First-principles data

Task: estimate the DFT-r2SCAN result for hexagonal barium iridium oxide (Ba₂IrO₆) (P6₃mc, No. 186).
Answer: square root of the per-axis mean-square displacement (MSD) of Ba at 298 K 0.100 angstrom, square root of the per-axis mean-square displacement (MSD) of Ir at 298 K 0.081 angstrom and square root of the per-axis mean-square displacement (MSD) of O at 298 K 0.114 angstrom

Task: estimate the r2SCAN+U result for monoclinic samarium vanadium oxide (SmVO₃) (P2₁/c, No. 14).
Answer: number of electrons in occupied 5d states per Sm atom 1.2, occupied Sm 5d band centre relative to the VBM -4.65 eV, number of electrons in occupied 3d states per V atom 3.1, occupied V 3d band centre relative to the VBM -2.43 eV, number of electrons in occupied 2p states per O atom 5.0 and occupied O 2p band centre relative to the VBM -4.12 eV